We ran r²SCAN+rVV10 on Ga4SnAs2Te (space group I-42m) and found that its calculated energy gap is 0.20 eV.